Simulation summary

PET-OMat-S (machine-learned potential) run on Cr2VNb5 (C2) finished: cell volume per atom = 16 A^3/atom